| Compound | Space group | System | Method | Remark | Result |
|---|---|---|---|---|---|
| glassy InGaZnO₄ | - | O atom (bonded to 4 Zn; 3.21 Å from the defect) at an O vacancy (charge 0; the missing O was bonded to 1 In, 1 Ga and 1 Zn; nearest metals Ga at 1.7 Å, Zn at 1.8 Å, In at 2.4 Å, Zn at 3.2 Å and In at 3.4 Å) | LAK on r²SCAN geometries | such values missed their lab check; a learned potential made the glass | ¹⁷O C_Q 1.60 MHz |
| isolated slab with 6 metal-atom layers built from bulk ferroelectric Pca21 ZrO₂ in the (010) orientation | - | polar axis c, with 1 H2O taken up on each face per 27 Å² cell | PBEsol on r²SCAN+rVV10 geometries | not checked against measurements; sensitive to the arrangement of H | magnitude of the vacuum-level offset between the two faces 0.00 eV |
| wurtzite CoO(0001) with 5.7 bridging OH per nm² (a model of native cobalt oxide) | - | reaction O-H* + HfCl4 → O-HfCl3* + HCl at a full inhibitor layer of acetic acid (bound by AcOH + OH* → C2H3O2* + H2O; 5.7 per nm²), less one molecule per cell,, 1.40 nm² cell | HSE06-D3(BJ)//r²SCAN+rVV10 | not checked against measurements | ΔE_r for non-interacting reactants going to non-interacting products -0.61 eV |
| La3Ge3Cl2 | C2/m | r2SCAN structure, axes b < c < a | HSE06 + Boltzmann transport with a constant mean free path | the same calculation in r2SCAN missed its lab check; without dispersion, so weakly bound layers or chains may lie too far apart; the mean Hall coefficient's sign depends on the scattering that is assumed; so anisotropic that a polycrystal's value can lie far from the mean | direction-averaged ordinary low-field Hall coefficient R_H at 295 K (negative for electrons) 11.9 ×10⁻¹⁰ m³/C |
| monoclinic HfO2 | P21/c | interstitial Fe, charge +1, spin 3/2, about Ci symmetry, nucleus: Hf with 7 O at 2.08 to 2.26 Å and 1 Fe at 2.48 Å, 2.48 Å from the atom with the most spin, mean of 2 alike | r²SCAN on HSE06 geometries | hardly checked against measurements for such a metal; the isotropic part lacks core polarization | isotropic hyperfine coupling constant of ¹⁷⁷Hf -4.97 MHz; ¹⁷⁷Hf anisotropic hyperfine parameter b (A∥ = a + 2b) -0.39 MHz |
| an isolated pair of neutral Sr and Cs atoms | - | lowest electronic state found, relative to the separate atoms | scalar-relativistic MP2 | not checked against measurements | E_int at R = 2.8 Å 2.299 eV; E_int at R = 3 Å 1.650 eV; E_int at R = 3.25 Å 1.055 eV; E_int at R = 3.5 Å 0.633 eV; E_int at R = 3.75 Å 0.353 eV; E_int at R = 4 Å 0.181 eV |
| HF* dissociation to F* and H* on the Mo(111) surface | - | - | r²SCAN+rVV10//rev-vdW-DF2 | not checked against measurements | ΔE of reaction with adsorbates at infinite separation -1.59 eV |
| fluorinated (010)-oriented beta-phase Ga₂O₃, fluorine areal density 11.6×10¹⁴ cm⁻² | - | reaction GaH* + 2 F* → Ga vacancy + GaHF2(g) at a top Ga atom (originally bonded to 3 F and 2 O), 1.37 nm² cell | HSE06-D3(BJ)//r²SCAN+rVV10 | not checked against measurements; a state may be metastable; the surface is metastable, as it has a lower form | energy cost of releasing the etch product from the surface into the gas phase 4.05 eV |
| antipolar orthorhombic (Pbca) ZrO2 with La on 6.25% of the cation sites and compensating vacancies on 1.56% of the O sites, with the dopants filling adjacent cation planes in turn, normal to the polar phase's c axis | - | stress-free, Zr30La2O63 cell | r2SCAN | not checked against measurements | energy referenced to the polar Pca21 structure -8.1 meV per formula unit |
| bare Cu(111) surface | - | HfCl4 adsorbed on a full inhibitor layer of trichloro(propyl)silane (bound by Si(nPr)Cl3 → SiC3H7Cl2* + Cl*; 2.0 per nm²), 1.48 nm² cell | r²SCAN+rVV10 | the adsorbed precursor has a lower state, perhaps behind a barrier | nearest molecule-to-inhibitor Cl-Cl distance 3.60 Å; precursor Hf height above the top non-hydrogen atom of the undisturbed layer 1.9 Å; net Bader charge of the adsorbed molecule 0.00 e |
| ScAl₃ | No. 221 | niobium on an aluminum site at an antiphase domain boundary lying on (111), with a shift of 1/2[1-10] | r²SCAN (VASP) | not checked against measurements | ΔE_seg (site adjacent to the fault plane, nearest position, negative = segregation favored) -0.164 eV; ΔE_seg (most favorable site near the fault, negative = segregation favored) -1.470 eV; change in the fault energy per 1% of sites (of the Al sites, estimated for a dilute random solution) -17.5 mJ/m² |
| methylated amorphous SiO2 (a model of SiOCH), with 2.8 Si-CH3 and 1.4 OH per nm² | - | reaction Ru(dmbd)(CO)3 → Ru(dmbd)(CO)2* + CO (Ru(dmbd)(CO)3 = tricarbonyl(2,3-dimethylbutadiene)ruthenium), 1.45 nm² cell, gas at 10 Pa | transition-state theory on ωB97M-V//r²SCAN+rVV10 | r2SCAN+rVV10 missed its lab check on sticking probabilities; one patch of a glass that a learned potential made; the slab may have a lower form | log10 of the net rate per site in s⁻¹ at 150 °C, ignoring competing reactions -13.3; log10 of the net rate per site in s⁻¹ at 250 °C, ignoring competing reactions -11.0; log10 of the net rate per site in s⁻¹ at 350 °C, ignoring competing reactions -9.5; log10 of the net rate per site in s⁻¹ at 450 °C, ignoring competing reactions -8.4 |
| tetragonal (P42/nmc) Hf₀.₅Zr₀.₅O₂:La with La at a cation-site fraction of 6.25% and compensating V_O at an O-site fraction of 1.56% | - | clamped to the polar phase's (111) plane at -1% biaxial strain, in its own lowest orientation, one quasi-random Hf15Zr15La2O63 cell | HSE06 on r²SCAN+rVV10 geometries | not checked against measurements; the tetragonal cell is distorted, and is tetragonal only on average | calculated VBM–CBM gap (counting any defect levels) 5.7 eV |
| interstitial Ru in amorphous Hf₂Si₂O₅N₂ | - | charge +3, Fermi level at mid-gap, mean over cells' lowest sites | PBEsol on r²SCAN geometries | not checked against measurements; a learned potential made the glass | dissolution energy relative to bulk Ru 4.52 eV; solution energy relative to a free Ru atom -3.25 eV |
| magnesium- and hafnium-codoped wurtzite AlN, with 25% and 25% of cation sites occupied, respectively | - | stress-free, one quasi-random Al24Mg12Hf12N48 cell, uniform polarization reversal through the layered hexagonal structure | r2SCAN | the same calculation in r2SCAN+rVV10 missed its lab check; real films switch at far lower fields | intrinsic coercive field from max. dE/dP along the path, forward switching 7.6 MV/cm; intrinsic coercive field for backward switching, from the steepest slope of the energy path 8.4 MV/cm |
| reaction Me-amd* → CH3NC(CH2)NCH3* + H* on Ru(10-11) | - | Me-amd: N,N'-dimethylacetamidinate | rev-vdW-DF2 | this method missed its lab check | activation energy (E_a) relative to the adsorbed reactant state 0.63 eV |